First-principles data

## monoclinic La₆RuIr₂Cl₃ (space group C2/m), 99Ru Mössbauer spectroscopy
r2SCAN+rVV10 results
Ru Mössbauer shift δ (w.r.t. Ru metal): 0.53 mm/s
Ru quadrupole coupling constant: -0.55 mm/s
principal component of the electric field gradient at the ruthenium site: -7.08 ×10²¹ V/m²
EFG asymmetry parameter η at the Ru site: 0.09

## triclinic C₃₂H₃₆Cl₂N₄O₄Ru (space group P1̄), 99Ru Mössbauer spectroscopy
r2SCAN+rVV10 results
Ru Mössbauer shift δ (w.r.t. Ru metal): -0.56 mm/s
Ru quadrupole coupling constant: 1.33 mm/s
principal component of the electric field gradient at the ruthenium site: 17.1 ×10²¹ V/m²
EFG asymmetry parameter η at the Ru site: 0.55

## ScRu2Ga2 (space group P4/mbm), 99Ru Mössbauer spectrum
r2SCAN results
Ru Mössbauer shift δ (w.r.t. Ru metal): -0.47 mm/s
Ru quadrupole coupling constant: -0.45 mm/s
principal component of the electric field gradient at the ruthenium site: -5.86 ×10²¹ V/m²
EFG asymmetry parameter η at the Ru site: 0.10

## Hf3TcRu2 (space group P4/mmm), 99Ru Mössbauer spectrum
r2SCAN results
Ru Mössbauer shift δ (w.r.t. Ru metal): -0.10 mm/s
Ru quadrupole coupling constant: -0.15 mm/s
principal component of the electric field gradient at the ruthenium site: -1.97 ×10²¹ V/m²
EFG asymmetry parameter η at the Ru site: 0.00

## orthorhombic LuRuB₂ (space group Pnma), 99Ru Mössbauer spectroscopy
r2SCAN results
Ru Mössbauer shift δ (w.r.t. Ru metal): -0.17 mm/s
Ru quadrupole coupling constant: 0.45 mm/s
principal component of the electric field gradient at the ruthenium site: 5.85 ×10²¹ V/m²
EFG asymmetry parameter η at the Ru site: 0.87

## tetragonal CaAgRuF₆ (space group P4₂nm), 99Ru Mössbauer spectroscopy
r2SCAN results
Ru Mössbauer shift δ (w.r.t. Ru metal): -0.78 mm/s
Ru quadrupole coupling constant: -1.41 mm/s
principal component of the electric field gradient at the ruthenium site: -18.3 ×10²¹ V/m²
EFG asymmetry parameter η at the Ru site: 0.06

## orthorhombic Ti₂Ru (space group Cmcm), 99Ru Mössbauer spectroscopy
r2SCAN results
Ru Mössbauer shift δ (w.r.t. Ru metal): 0.09 mm/s
Ru quadrupole coupling constant: -0.18 mm/s
principal component of the electric field gradient at the ruthenium site: -2.29 ×10²¹ V/m²
EFG asymmetry parameter η at the Ru site: 0.41

## tetragonal Sr₂RuCu₃Ge₄ (space group P4̄m2), 99Ru Mössbauer spectroscopy
r2SCAN results
Ru Mössbauer shift δ (w.r.t. Ru metal): -0.37 mm/s
Ru quadrupole coupling constant: -0.33 mm/s
principal component of the electric field gradient at the ruthenium site: -4.20 ×10²¹ V/m²
EFG asymmetry parameter η at the Ru site: 0.00

## RuOF (space group P42/m), 99Ru Mössbauer spectrum
r2SCAN results
Ru Mössbauer shift δ (w.r.t. Ru metal): -0.69 mm/s
Ru quadrupole coupling constant: -0.70 mm/s
principal component of the electric field gradient at the ruthenium site: -9.03 ×10²¹ V/m²
EFG asymmetry parameter η at the Ru site: 0.31

## orthorhombic HfRuAl (space group Cmcm), 99Ru Mössbauer spectroscopy
r2SCAN results
Ru Mössbauer shift δ (w.r.t. Ru metal): 0.00 mm/s
Ru quadrupole coupling constant: -0.26 mm/s
principal component of the electric field gradient at the ruthenium site: -3.37 ×10²¹ V/m²
EFG asymmetry parameter η at the Ru site: 0.07

## monoclinic Ta₃NbRu (space group C2/m), 99Ru Mössbauer spectroscopy
r2SCAN results
Ru Mössbauer shift δ (w.r.t. Ru metal): 0.00 mm/s
Ru quadrupole coupling constant: -0.33 mm/s
principal component of the electric field gradient at the ruthenium site: -4.25 ×10²¹ V/m²
EFG asymmetry parameter η at the Ru site: 0.01

## RuPd3In4 (space group P4/mmm), 99Ru Mössbauer spectrum
r2SCAN results
Ru Mössbauer shift δ (w.r.t. Ru metal): -0.80 mm/s
Ru quadrupole coupling constant: 0.16 mm/s
principal component of the electric field gradient at the ruthenium site: 2.08 ×10²¹ V/m²
EFG asymmetry parameter η at the Ru site: 0.00

## Ti4RuBi2 (space group I4/mcm), 99Ru Mössbauer spectrum
r2SCAN results
Ru Mössbauer shift δ (w.r.t. Ru metal): 0.40 mm/s
Ru quadrupole coupling constant: -0.34 mm/s
principal component of the electric field gradient at the ruthenium site: -4.33 ×10²¹ V/m²
EFG asymmetry parameter η at the Ru site: 0.00

## ScRuCuIn (space group Pmmm), 99Ru Mössbauer spectrum
r2SCAN results
Ru Mössbauer shift δ (w.r.t. Ru metal): -0.41 mm/s
Ru quadrupole coupling constant: 0.81 mm/s
principal component of the electric field gradient at the ruthenium site: 10.4 ×10²¹ V/m²
EFG asymmetry parameter η at the Ru site: 0.46

## LaRuZn2 (space group P21/m), 99Ru Mössbauer spectrum
r2SCAN results
Ru Mössbauer shift δ (w.r.t. Ru metal): -0.29 mm/s
Ru quadrupole coupling constant: 1.08 mm/s
principal component of the electric field gradient at the ruthenium site: 13.9 ×10²¹ V/m²
EFG asymmetry parameter η at the Ru site: 0.20

## monoclinic Ac₃Cu₂RuO₉ (space group C2/m), 99Ru Mössbauer spectroscopy
r2SCAN results
Ru Mössbauer shift δ (w.r.t. Ru metal): 0.02 mm/s
Ru quadrupole coupling constant: 0.25 mm/s
principal component of the electric field gradient at the ruthenium site: 3.20 ×10²¹ V/m²
EFG asymmetry parameter η at the Ru site: 0.45

## cubic Ta₂MnRu (space group Fm3̄m), 99Ru Mössbauer spectroscopy
r2SCAN results
Ru Mössbauer shift δ (w.r.t. Ru metal): 0.13 mm/s
Ru quadrupole coupling constant: 0.00 mm/s

## hexagonal Hf₃RuAl₃Ge₂ (space group P6̄2m), 99Ru Mössbauer spectroscopy
r2SCAN results
Ru Mössbauer shift δ (w.r.t. Ru metal): -0.13 mm/s
Ru quadrupole coupling constant: 0.02 mm/s

## NaCaRuCl6 (space group P-31c), 99Ru Mössbauer spectrum
r2SCAN+rVV10 results
Ru Mössbauer shift δ (w.r.t. Ru metal): -0.67 mm/s
Ru quadrupole coupling constant: 1.39 mm/s
principal component of the electric field gradient at the ruthenium site: 17.9 ×10²¹ V/m²
EFG asymmetry parameter η at the Ru site: 0.02

## tetragonal DyRu₂P₂ (space group I4/mmm), 99Ru Mössbauer spectroscopy
r2SCAN results
Ru Mössbauer shift δ (w.r.t. Ru metal): -0.44 mm/s
Ru quadrupole coupling constant: 0.03 mm/s
principal component of the electric field gradient at the ruthenium site: 0.33 ×10²¹ V/m²
EFG asymmetry parameter η at the Ru site: 0.00

## orthorhombic Zr₂RuPt₅ (space group Pbam), 99Ru Mössbauer spectroscopy
r2SCAN results
Ru Mössbauer shift δ (w.r.t. Ru metal): -0.32 mm/s
Ru quadrupole coupling constant: -0.24 mm/s
principal component of the electric field gradient at the ruthenium site: -3.14 ×10²¹ V/m²
EFG asymmetry parameter η at the Ru site: 0.02

## monoclinic Y₂Ru₂Si (space group C2/c), 99Ru Mössbauer spectroscopy
r2SCAN results
Ru Mössbauer shift δ (w.r.t. Ru metal): 0.04 mm/s
Ru quadrupole coupling constant: -1.03 mm/s
principal component of the electric field gradient at the ruthenium site: -13.3 ×10²¹ V/m²
EFG asymmetry parameter η at the Ru site: 0.53

## cubic YRuRhSn (space group F4̄3m), 99Ru Mössbauer spectroscopy
r2SCAN results
Ru Mössbauer shift δ (w.r.t. Ru metal): -0.72 mm/s
Ru quadrupole coupling constant: 0.00 mm/s

## tetragonal Hf₂Ta₂Ru (space group I4/mmm), 99Ru Mössbauer spectroscopy
r2SCAN results
Ru Mössbauer shift δ (w.r.t. Ru metal): -0.11 mm/s
Ru quadrupole coupling constant: -0.38 mm/s
principal component of the electric field gradient at the ruthenium site: -4.87 ×10²¹ V/m²
EFG asymmetry parameter η at the Ru site: 0.00